Simulation summary

crystal, system, functional, remark, elastic constant C44 [GPa], elastic constant C55 [GPa], elastic constant C66 [GPa]
"vacancy-compensated Gd-doped Pca2₁ Hf₀.₇₅Zr₀.₂₅O₂, Gd on 6.25% of cation sites and vacancies on 1.56% of O sites", "stress-free, one quasi-random Hf23Zr7Gd2O63 cell, single domain, axis 1 the long one and 3 along the polarization as counted from fluorite", DFT-r2SCAN, not checked against measurements, 88, 79, 116
polar orthorhombic (Pca21) Hf0.75Zr0.25O2 with Sc on 12.5% of the cation sites and compensating vacancies on 3.12% of the O sites, "stress-free, one quasi-random Hf21Zr7Sc4O62 cell, single domain, axis 1 the long one and 3 along the polarization as counted from fluorite", DFT-PBEsol, not checked against measurements, 66, 59, 90
polar orthorhombic (Pca21) Hf₀.₅Zr₀.₅O₂ with N on 3.12% of the anion sites and compensating vacancies on 1.56% of the O sites, "(111) film at 0% biaxial strain, one quasi-random Hf16Zr16O61N2 cell, single domain, axis 1 the long one and 3 along the polarization as counted from fluorite", DFT-PBEsol, not checked against measurements, 81, 83, 116
"polar orthorhombic (Pca21) HfO2 with La on 12.5% of the cation sites and compensating vacancies on 3.12% of the O sites, with the dopants filling adjacent cation planes in turn, normal to the polar phase's a axis", "stress-free, Hf28La4O62 cell, single domain, axis 1 the long one and 3 along the polarization as counted from fluorite", DFT-r2SCAN, not checked against measurements, 75, 71, 96
polar orthorhombic (Pca21) HfO2 with Sr on 3.12% of the cation sites and Ta on 6.25% of the cation sites, "stress-free, one quasi-random Hf29Ta2SrO64 cell, single domain, axis 1 the long one and 3 along the polarization as counted from fluorite", DFT-r2SCAN, not checked against measurements, 93, 88, 131
"Y/P co-substituted Pca2₁ Hf₀.₅Zr₀.₅O₂ (Y on 6.25% of cation sites, P on 6.25% of cation sites)", "stress-free, one quasi-random Hf14Zr14Y2P2O64 cell, single domain, axis 1 the long one and 3 along the polarization as counted from fluorite", DFT-PBEsol, not checked against measurements, 73, 63, 94
"La/Mo co-substituted Pca2₁ HfO₂ (La on 12.5% of cation sites, Mo on 6.25% of cation sites)", "stress-free, one quasi-random Hf26La4Mo2O64 cell, single domain, axis 1 the long one and 3 along the polarization as counted from fluorite", r²SCAN+rVV10, not checked against measurements, 77, 64, 99
polar orthorhombic (space group No. 29) Hf₀.₅Zr₀.₅O₂ co-substituted with Gd (6.25% of cation sites) and Ge (3.12% of cation sites) plus compensating O-site vacancies (1.56% of O sites), "stress-free, one quasi-random Zr15Hf14Gd2GeO63 cell, single domain, axis 1 the long one and 3 along the polarization as counted from fluorite", DFT-PBEsol, not checked against measurements, 66, 61, 104
polar orthorhombic Hf₀.₅Zr₀.₅O₂ with Ti substituting for 12.5% of the cations, "(111) film at -2% biaxial strain, one quasi-random Hf14Zr14Ti4O64 cell, single domain, axis 1 the long one and 3 along the polarization as counted from fluorite", DFT-r2SCAN, not checked against measurements, 88, 88, 130
"Sr/W co-substituted Pca2₁ HfO₂ (Sr on 3.12% of cation sites, W on 3.12% of cation sites)", "stress-free, one quasi-random Hf30SrWO64 cell, single domain, axis 1 the long one and 3 along the polarization as counted from fluorite", r²SCAN+rVV10, not checked against measurements, 94, 91, 133
"vacancy-compensated Al-doped Pca2₁ Hf₀.₇₅Zr₀.₂₅O₂, Al on 6.25% of cation sites and vacancies on 1.56% of O sites", "stress-free, one quasi-random Hf23Zr7Al2O63 cell, single domain, axis 1 the long one and 3 along the polarization as counted from fluorite", DFT (LDA), not checked against measurements, 73, 68, 109
"vacancy-compensated Nd-doped Pca2₁ ZrO₂, Nd on 6.25% of cation sites and vacancies on 1.56% of O sites", "(001) film at 0% biaxial strain, one quasi-random Zr30Nd2O63 cell, single domain, axis 1 the long one and 3 along the polarization as counted from fluorite", DFT-PBEsol, not checked against measurements, 76, 72, 103